Simulation summary

According to r2SCAN+rVV10, TlGe3SbTe5 (R3m) has an elastic shear modulus of 25 GPa and a Young's modulus (Y) of 61 GPa.

According to r2SCAN, CaMnGe2O6 (C2/c) has a crystal density of 4.52 g/cc, a decomposition energy ΔEd (compound minus competing phases) of -4 meV per atom and an atomization energy per atom of 5.24 eV/atom.

At the r2SCAN, quasi-harmonic to first order level, HoIn (Pm-3m) shows a r²SCAN orientation-averaged coefficient of linear thermal expansion at room temperature of 15.0 ppm/°C, an average linear thermal expansion coefficient from 300 to 1000 K calculated with r2SCAN of 15.5 ppm/°C, a Grüneisen γ (300 K, r²SCAN) of 1.76 and a r2SCAN thermal pressure coefficient at room temperature of 2.81 MPa/K.

According to r2SCAN, Ti2TcAl (Fm-3m) has a bulk modulus K of 170 GPa.

According to r2SCAN, the (010) surface of ScZn11Al (Imm2) has a γ_surf of 1.1 J/m².

According to HSE06, LiCd2InSe4 (Cm) has a calculated smallest valence-to-conduction band separation at the same k-point of 1.67 eV and a calculated SOC-corrected band gap of 1.56 eV.

According to r2SCAN+rVV10, against HSE06's band edges, an interstitial beryllium atom (Be(i)) in stannite Cu2CdGeTe4 has a donor depth below Ec of 0.12 eV and a deepest defect level measured from the nearest band edge of 0.17 eV.

According to r2SCAN, the (100) surface of Mn3Ru (Cmcm) has a γ_surf of 2.0 J/m².

At the r2SCAN level, the (11-2) surface of NaTlBaO3 (C2/c) shows a γ_surf of 0.6 J/m².

According to r2SCAN+rVV10, Ta3Ga2 (P4/mbm) has a bulk modulus K of 206 GPa.

According to r2SCAN+rVV10, 2H-molybdenum disulfide has a net spin moment of 0.0 Bohr magnetons per atom.

According to r2SCAN+rVV10, AgGaP2Se6 (Pbca) has a net spin moment of 0.0 Bohr magnetons per atom.